- PbHgTe₂ (C2/m, #12): TASK calculated VBM–CBM gap 0.00 eV
- NbC (P6₃/mmc, #194): HSE06 mean density of states in a window of roughly ±0.4 eV centred on E_F 0.317 states/eV per atom, isotropic shear modulus μ (Hill approximation) 158.3 GPa, VRH Young's modulus 409.2 GPa, ΔE relative to the B1 phase 18.07 meV/atom, Poisson's ratio ν_H in the Hill approximation 0.293, longitudinal wave speed c_L in a polycrystal 8.268 km/s; vs experiment: NbC (Fm-3m): shear modulus 167 GPa (average shear modulus), Young's modulus 580 GPa; NbC (cubic, Fm-3m): Poisson's ratio 0.22 (293 K)
- HfSn4S7Se3 (P3m1): evGW0@PBEsol calculated VBM–CBM gap 1.46 eV
- Ga₂SeS, isolated sheet: LDA+SOC (remark: doubtful) ionization potential 6.05 eV
- CoNiGe₂Si₂ (R3m, #160): r2SCAN ΔE_f -0.23 eV per atom
- Ti₂Ni₇ (Fmmm, #69): EAM (force field) (remark: without LO-TO splitting) highest optical phonon frequency at Γ 419 1/cm
- TlNiRhCl6 (P-31m): rev-vdW-DF2 ΔE_f -0.79 eV per atom
- NbVN₂ (Pmm2, #25): vdW-DF calculated VBM–CBM gap 0.00 eV